{"formula": "first transition state in the aqueous oxidation of the Si-H bond of SiH(SiH3)2-H (a cluster model of silicon) by HO2⁻", "case": "1 further explicit water, etchant at 1 mol/L, multistep oxidation; at this point: Si-O forms", "xc": "B3LYP-D4/C-PCM", "silicon–hydrogen separation along the bond to the leaving group [Å]": 1.529, "magnitude of the imaginary wavenumber [1/cm]": 79, "silicon–oxygen separation along the forming bond [Å]": 2.282, "forming bond–leaving group bond angle [deg]": 178}
{"formula": "the gas-phase reaction HfI4 + NH3 → HfI3(NH2) + HI", "xc": "r2SCAN-D4//PBE0-D3(BJ)", "remark": "not checked against measurements; the saddle lies below the separated products; the barrier from the reactants' complex may be much higher", "HTS − ΣH(separated reactants) at 298 K, one step [kJ/mol]": 53.7}
{"formula": "dissociation of Ru(CO)(N2)⁺ into Ru(N2)⁺ and CO in the gas phase", "xc": "ωB97M-V//ωB97X-D3(BJ)", "remark": "not checked against measurements", "0 K dissociation energy [eV]": 1.63}
{"formula": "gas-phase dissociative electron attachment e⁻ + EtCOMe → CH3CH2C(O)CH2 + H⁻", "case": "parent molecule: 2-butanone", "xc": "PBE0-D3(BJ)//ωB97X-D3(BJ)", "remark": "not checked against measurements", "thermodynamic threshold energy at 0 K [eV]": 3.35}
{"formula": "the gas-phase reaction Cr(dmap)3 → Cr(dmap)2 + dmap", "case": "dmap: 1-dimethylamino-2-propoxo", "xc": "PBE0-D3(BJ)", "remark": "not checked against measurements", "DH_298 (bond dissociation enthalpy) [kJ/mol]": 257.7, "reaction entropy at 298 K and 1 bar [J/(mol K)]": 250}
{"formula": "alpha-Al2O3", "case": "Fe_i defect, charge -1, spin 1/2, about C1 symmetry, nucleus: Al with 4 O at 1.79 to 2.04 Å and 1 Fe at 2.16 Å, 2.16 Å from the atom with the most spin", "xc": "HSE06", "remark": "this charge is never the stable one; the isotropic part lacks core polarization", "smallest-magnitude principal component of A(²⁷Al) [MHz]": -303, "aluminum-27 A-tensor principal value ranked second by magnitude [MHz]": -308, "²⁷Al principal hyperfine constant Aii (largest in magnitude) [MHz]": -332}
{"formula": "amorphous InGaZnO4 quenched at 270 K/ps", "case": "Zn atom (with a share of the trapped electrons; neighbours O at 1.98, 2.17 and 2.20 Å; nearest metal In at 2.58 Å; 1.57 Å from the defect) at an O vacancy holding one H (charge -1; as H on metal; the missing O was bonded to 1 In, 1 Ga and 1 Zn; nearest metals Zn at 1.6 Å, In at 2.0 Å, Ga at 2.5 Å, Zn at 3.1 Å and Zn at 3.5 Å)", "xc": "LAK ΔSCF on r2SCAN geometries", "remark": "not checked against measurements; a learned potential made the glass; it may ionize in a larger cell; metals trap two of the electrons, and in HSE06 such forms are almost never as stable as charge +1; includes a lasting rearrangement of the glass; without the cell's charged background, about 0.2 eV higher per unit of positive charge", "zinc 2p core-level binding energy minus its mean value in the film without defects [eV]": -0.03}
{"formula": "the gas-phase dissociative electron attachment e⁻ + VOF2 → VOF⁻ + F", "xc": "B2GP-PLYP-D3(BJ)//ωB97X-D3(BJ)", "remark": "not checked against measurements", "thermodynamic threshold energy at 0 K [eV]": 4.24}
{"formula": "R3m phase of InGaZnO4 with silicon impurities occupying 6.25% of the zinc lattice sites (7.7×10²⁰ per cm³)", "case": "crystal with Ga and Zn in separate layers, periodic array of neutral dopants, at the undoped r2SCAN lattice, site symmetry m, no spin-orbit coupling", "xc": "TASK on r2SCAN geometries", "remark": "not checked against measurements", "height of the Fermi level above the conduction band bottom in the undoped crystal with the same free-electron density and a uniform neutralising background [eV]": 1.341}
{"formula": "bare W(110) surface versus an amorphous Si3N4 surface with 4.3 NH2 per nm² and 4.3 NH per nm²", "case": "initial uptake of WCl5 with no inhibitor, precursor at 10 Pa", "xc": "transition-state theory on optB88-vdW//r2SCAN+rVV10 (no better than guessing on published processes)", "remark": "r2SCAN+rVV10 missed its lab check on sticking probabilities; first steps on ideal surfaces, not a film's selectivity; one patch of a glass that a learned potential made; the slab has a lower form; this approach missed its lab check on selectivity; uptake on W(110) may be too high", "log10 of the relative uptake rate on W(110) versus Si3N4 at 250 °C": 0.0, "log10 of the relative uptake rate on W(110) versus Si3N4 at 400 °C": 0.0, "log10 of the relative uptake rate on W(110) versus Si3N4 at 550 °C": 0.0}
{"formula": "dipolar dissociation (DD) channel e⁻ + GaF3(C2H4) → F⁻ + [GaF2(C2H4)]⁺ + e⁻ (gas phase)", "xc": "PBE0-D3(BJ)//ωB97X-D3(BJ)", "remark": "not checked against measurements", "thermodynamic threshold energy at 0 K [eV]": 9.53}
{"formula": "In-Ga-Zn oxide (amorphous, 2:2:1 metal atomic ratio)", "case": "O atom (neighbours Ga at 1.84 Å (which has 4 O), Zn at 1.92 Å (4 O), In at 2.20 Å (6 O)), defect-free, quenched sample 7", "xc": "r2SCAN ΔSCF", "remark": "not checked against measurements; a learned potential made the glass", "oxygen 1s core-level binding energy minus its mean value in the film without defects [eV]": -0.29}
{"formula": "cubic W", "sg": "Im-3m, no. 229", "case": "S_i defect, most stable site, S next to 6 W, S taken from S2 gas", "xc": "RPBE on rescaled r2SCAN geometries", "remark": "not checked against measurements", "energy of solution ΔE_sol (ZPE not included) [eV]": 5.40, "solution energy E_sol with r²SCAN ZPE [eV]": 5.46}
{"formula": "Mo(110)-(2×1) with 0.5 ML of O in threefold hollow sites", "case": "N atom (in C8H24N4Ta; bonded to 2 C and Ta; one of 3 alike) of reacted Ta(NMe2)5 (split into C8H24N4Ta (on Mo and O) and C2H6N (on Mo)), coverage 0.89 per nm²", "xc": "PBEsol ΔSCF on r2SCAN+rVV10 geometries", "remark": "its lab check passed, but had no case like this; other products may be lower; the hole is probably overscreened in this small cell", "N 1s BE (vs. EF, one-point calibration to experiment) [eV]": 398.58}
{"formula": "adlayer of acac on Ru/Si-terminated CsCl-type RuSi(110)", "case": "1.7 nm² cell, acac: acetylacetonate", "xc": "rev-vdW-DF2", "surface work function at 0.6 adsorbates/nm² [eV]": 4.46, "adsorbate Bader charge, averaged over the adlayer, at 0.6 adsorbates/nm² [e]": -0.94, "surface work function at 1.2 adsorbates/nm² [eV]": 3.99, "adsorbate Bader charge, averaged over the adlayer, at 1.2 adsorbates/nm² [e]": -0.98, "surface work function at 1.8 adsorbates/nm² [eV]": 4.07, "adsorbate Bader charge, averaged over the adlayer, at 1.8 adsorbates/nm² [e]": -1.40}
{"formula": "gaseous FeOF2⁺", "case": "quartet, cation of: difluorooxoiron", "xc": "B2GP-PLYP-D3(BJ)//ωB97X-D3(BJ)", "remark": "the doublet is spin-contaminated, so the true gap may differ much; a ground state's spin is unsure", "relative electronic energy of the doublet state (quartet = 0) [eV]": 0.31}